Simulation summary

compound & symmetry & case & method & result \\
\hline
Hf3CrC2N2 & P4mm & +1% biaxial strain in the (001) plane & PET-OMat-S (machine-learned potential) & energy relative to the unstrained cell 3.678 meV/atom; mean in-plane stress, positive in tension 4.941 GPa \\
Pb2HfSnO6 & P4/m & -2.25% biaxial strain in the (001) plane & SevenNet-0 (machine-learned potential) & energy relative to the unstrained cell 11.62 meV/atom; mean in-plane stress, positive in tension -5.941 GPa \\
SnSi$_2$O$_6$ & No. 5 & uniaxial strain ∥ [001]: -2% & rigid-ion Morse (force field) & energy relative to the unstrained cell 1.028 meV/atom; uniaxial stress, positive in tension -1.105 GPa \\
TiBi2S6 & Fdd2 & +1.5% biaxial strain in the (001) plane & PBE & energy relative to the unstrained cell 0.671 meV/atom; mean in-plane stress, positive in tension 0.196 GPa \\
GaIn$_4$PSb$_4$ & No. 8 & (010) in-plane biaxial strain of +2%, no out-of-plane cell relaxation & r2SCAN & energy relative to the unstrained cell 8.424 meV/atom; mean in-plane stress, positive in tension 2.117 GPa \\
cubic CsSnBr3 & Pm-3m & +0.8% biaxial strain in the (001) plane & CHGNet 0.3.0 (machine-learned potential) & energy relative to the unstrained cell 0.383 meV/atom; mean in-plane stress, positive in tension 0.191 GPa \\
MoWSe$_4$ & No. 59 & +1% uniaxial deformation along [010], cell otherwise fixed & MACE-MPA-0+D3(BJ) (machine-learned potential) & energy relative to the unstrained cell 0.443 meV/atom; uniaxial stress, positive in tension 0.640 GPa \\
Mo$_2$NbS$_3$Se$_3$ & - & ultrathin sheet, isotropic in-plane strain of +1% & CHGNet 0.3.0 (machine-learned potential) & energy relative to the unstrained cell 2.308 meV/atom; mean in-plane stress, positive in tension 1.096 N/m \\